At the PBE0-D3(BJ)//ωB97X-D3(BJ) level, the gas-phase oxidative addition WCp2 + NH3 → WH(NH2)Cp2 (remark: the same calculation in ωB97M-V missed its lab check on transition metals' reaction enthalpies; strong spin-orbit coupling is left out) shows a ΔH_rxn at 298 K of -104.1 kJ/mol.
At the CCSD(T)//PBE0-D3(BJ) level, the gas-phase reaction AlH(CH3)Cl → AlH(CH3) + Cl (remark: not checked against measurements) shows an enthalpy of reaction at 298 K of 503.9 kJ/mol.
At the ωB97M-V//PBE0-D3(BJ) level, the gas-phase reaction Sn(iPr-amd)2 + H2O → Sn(OH)(iPr-amd) + HiPr-amd (iPr-amd: N,N'-diisopropylacetamidinato) (remark: not checked against measurements) shows an enthalpy of reaction at 298 K of 11.8 kJ/mol, a ΔG (298 K, 1 bar) of -14 kJ/mol, a ΔG (500 K, 1 bar) of -31 kJ/mol and a ΔG (700 K, 1 bar) of -48 kJ/mol.
According to r2SCAN-D4//PBE0-D3(BJ), the gas-phase reaction AlEt3 → AlHEt2 + C2H4 (remark: not checked against measurements) has an enthalpy of reaction at 298 K of 126.9 kJ/mol.